In$_{Zn}^{×}$ in ScInZnSe$_3$ (space group Cmcm, no. 63) (36-atom supercell, referenced to the pure elements) was studied in PBEsol, where its E$_f$ equals 1.5 eV.
Mo$_3$Al$_8$ (space group C2/m, no. 12) was studied in BLYP (remark: doubtful: the average over energy may be far from the value at the Fermi level itself, and can even change the other way), where its near-Fermi-level density of states (DOS, window half-width ≈ 0.4 eV) equals 0.187 states/eV per atom.
a (110)-oriented In$_2$AsBi surface (space group I-42d, no. 122) (4.6 Å thin film) was studied in HSE06 (remark: doubtful: it includes the strain energy of another functional's geometry), where its γ$_{surf}$ equals 0.3 J m⁻².
Within r2SCAN, Re substituting for Al in V3Al (space group Pm-3n) (1 in 8) is found to have a substitution energy of -0.8 eV.
CdHg2Zn2Se5 (space group R3m) was studied in HISS, where its m$_e$* equals 0.09 m_e.
Within r2SCAN, Be$_{As}^{×}$ in BeGePAs (space group I2$_1$2$_1$2$_1$, no. 24) (64-atom supercell) is found to have an average outward breathing displacement of the defect's nearest neighbours of 0.031 angstrom and a maximum host-atom displacement of 0.189 angstrom.
Within r2SCAN, Ge substituting for Al in Heusler NbCo2Al (space group Fm-3m) (1 in 8) is found to have an a-axis length of 5.936 angstrom, an average bond length at the dopant site (8 nearest neighbors) of 2.572 angstrom and a per-atom volume change ΔV/V$_0$ of 0.051 %.
a (110)-oriented VCrMnGe surface (space group F-43m, no. 216) (4.1 Å thin film) was studied in r²SCAN+rVV10 (remark: doubtful), where its net magnetization equals 1.0 μ_B/atom.
A neutral Rh vacancy in Mg6RhPt (space group C2/m) (32-atom cell) was studied in WC, where its near-Fermi-level density of states (DOS, window half-width ≈ 0.4 eV) equals 0.370 states/eV per atom.
Within HSE06, PbSrHfS$_4$ (space group Cmmm, no. 65) (remark: doubtful) is found to have a m$_e$* of 0.27 m_e.
Within HSE03, Al substituting for Ni in Ti3Ni (space group Imm2) (11.1% Al) is found to have a near-Fermi-level density of states (DOS, window half-width ≈ 0.4 eV) of 0.831 states/eV per atom.
Sn substituting for Bi in GdBiO4 (space group C2/c) (1 in 4) was studied in r2SCAN, where its total magnetic moment per cell equals 27 Bohr magnetons and its maximum local spin moment equals 6.921 Bohr magnetons.